First-principles data

At the WC level, Bi3Te4 (Cmmm) shows a mean density of states in a window of roughly ±0.4 eV centred on E$_{F}$ of 0.398 states/eV per atom.

At the r2SCAN level, tetragonal AlAg$_{6}$Mg (P4/mmm, tetragonal) shows a mean density of states in a window of roughly ±0.4 eV centred on E$_{F}$ of 0.273 states/eV per atom.

According to r2SCAN, a neutral Ni-on-La antisite in La2Ni4AgSi3 (P-4m2) (30-atom cell) has a mean density of states in a window of roughly ±0.4 eV centred on E$_{F}$ of 0.581 states/eV per atom.

According to SOGGA, a neutral Ta-on-Sc antisite in ScTaFe4 (F-43m) (24-atom cell) has a mean density of states in a window of roughly ±0.4 eV centred on E$_{F}$ of 0.960 states/eV per atom, a spin polarization near the Fermi level of -10.66 %, a net spin magnetisation per cell of 26.08 μB and a maximum local spin moment of 1.898 μB.

According to r2SCAN, a neutral Ta vacancy in TaTi3C4 (Pm-3m) (32-atom cell) has a mean density of states in a window of roughly ±0.4 eV centred on E$_{F}$ of 0.224 states/eV per atom.

According to PBEsol, a neutral Ir interstitial in rhombohedral Ir$_{2}$RuY$_{4}$ (R$\bar{3}$m, rhombohedral) (28-atom simulation cell) has a mean density of states in a window of roughly ±0.4 eV centred on E$_{F}$ of 0.475 states/eV per atom.

At the r2SCAN level, Bi substituting for Hf (13-fold site) in Hf3Te2 (I4/mmm) (1 in 15) shows a mean density of states in a window of roughly ±0.4 eV centred on E$_{F}$ of 0.497 states/eV per atom.

At the r2SCAN+D3(BJ) level, a neutral vacancy on the Sr sublattice in tetragonal AlPt$_{2}$TiSr (I$\bar{4}$m2, tetragonal) (25-atom simulation cell) shows a mean density of states in a window of roughly ±0.4 eV centred on E$_{F}$ of 0.853 states/eV per atom.

At the PBEsol level, a neutral vacancy on the Hg sublattice in hexagonal HgMnSe$_{2}$ (P6$_{3}$/mmc, hexagonal) (32-atom simulation cell) shows a mean density of states in a window of roughly ±0.4 eV centred on E$_{F}$ of 0.431 states/eV per atom, a spin polarization near the Fermi level of -27.31 %, a net spin magnetisation per cell of 20.96 μB and a maximum local spin moment of 2.643 μB.

At the LDA level, a neutral Sn-on-Ir antisite (site 2 of 3) in Sc2Ir3Sn2 (R3m) (28-atom cell) shows a mean density of states in a window of roughly ±0.4 eV centred on E$_{F}$ of 0.320 states/eV per atom.

According to r2SCAN+SOC, Sn-site Zn in orthorhombic Sn$_{2}$In$_{2}$Sr$_{3}$ (Immm, orthorhombic) (1/10 substitution) has a mean density of states in a window of roughly ±0.4 eV centred on E$_{F}$ of 0.351 states/eV per atom.

According to PBEsol, N-site O (site 1 of 3) in monoclinic Zr$_{6}$N$_{5}$ (C2/m, monoclinic) (1/15 substitution) has a mean density of states in a window of roughly ±0.4 eV centred on E$_{F}$ of 0.377 states/eV per atom.

At the HISS level, Ca-site Hf in trigonal Al$_{2}$LaCaSi$_{2}$ (P$\bar{3}$m1, trigonal) (1/4 substitution) shows a mean density of states in a window of roughly ±0.4 eV centred on E$_{F}$ of 0.256 states/eV per atom.

At the PBEsol level, S-site O in rhombohedral Sc$_{2}$SbS (R$\bar{3}$m, rhombohedral) (1/7 substitution) shows a mean density of states in a window of roughly ±0.4 eV centred on E$_{F}$ of 0.489 states/eV per atom.

According to r2SCAN, Ni substituting for Zn (12-fold site) in C14 TiZn2 (P63/mmc) (1 in 24) has a mean density of states in a window of roughly ±0.4 eV centred on E$_{F}$ of 0.469 states/eV per atom, a spin polarization near the Fermi level of -1.24 %, a net spin magnetisation per cell of 16.75 μB and a maximum local spin moment of 1.243 μB.

At the LDA level, hexagonal GaV$_{4}$MgC$_{2}$ (P$\bar{6}$m2, hexagonal) shows a mean density of states in a window of roughly ±0.4 eV centred on E$_{F}$ of 0.609 states/eV per atom.

At the LDA level, tetragonal MnSrSi (P4/nmm, tetragonal) shows a mean density of states in a window of roughly ±0.4 eV centred on E$_{F}$ of 0.812 states/eV per atom, a spin polarization near the Fermi level of -20.01 % and a maximum local spin moment of 2.058 μB.

According to HSE06, a neutral vacancy on the Ni sublattice (10-fold site) in tetragonal GaNi$_{7}$P$_{2}$ (I4/mmm, tetragonal) (50-atom simulation cell) has a mean density of states in a window of roughly ±0.4 eV centred on E$_{F}$ of 0.300 states/eV per atom.

At the HSE06 level, a neutral vacancy on the Al sublattice in tetragonal Al$_{2}$RhZr (P4/mmm, tetragonal) (32-atom simulation cell) shows a mean density of states in a window of roughly ±0.4 eV centred on E$_{F}$ of 0.473 states/eV per atom.

At the LDA level, Mg-site In (site 2 of 3) in tetragonal Ag$_{2}$Mg$_{6}$Ba (P4/mmm, tetragonal) (dopant: In, 4.17%) shows a mean density of states in a window of roughly ±0.4 eV centred on E$_{F}$ of 0.492 states/eV per atom.

At the rVV10 level, a neutral vacancy on the C sublattice (site 3 of 4) in trigonal ZrHf$_{5}$C$_{4}$N$_{2}$ (P3m1, trigonal) (48-atom simulation cell) shows a mean density of states in a window of roughly ±0.4 eV centred on E$_{F}$ of 0.215 states/eV per atom.

According to PBEsol, hexagonal Al$_{3}$CuCoRhHf$_{3}$ (P$\bar{6}$, hexagonal) (remark: doubtful: the average over energy may be far from the value at the Fermi level itself, and can even change the other way) has a mean density of states in a window of roughly ±0.4 eV centred on E$_{F}$ of 0.420 states/eV per atom.

According to PBEsol, Zn-site In in rhombohedral ZnRh$_{3}$La$_{2}$ (R$\bar{3}$m, rhombohedral) (1/4 substitution) has a mean density of states in a window of roughly ±0.4 eV centred on E$_{F}$ of 0.502 states/eV per atom.

At the SG4 level, Zn-site In (6-fold site) in hexagonal Zn$_{2}$Sc (P6$_{3}$/mmc, hexagonal) (1/24 substitution) shows a mean density of states in a window of roughly ±0.4 eV centred on E$_{F}$ of 0.839 states/eV per atom.